Computed values

crystal  symmetry  method  perceptual lightness L*  colour parameter a*  b* coordinate in CIELAB colour space  CIELAB chroma
VNi15Sn4  #123  r2SCAN meta-GGA  84  -1  8  8
Li3Pt2In3  #160  r2SCAN meta-GGA  82  11  28  30
Mg4RhPd3  #166  r2SCAN meta-GGA  82  2  3  3
Ag6Zn5Sn  P2/m  r2SCAN meta-GGA  89  1  3  3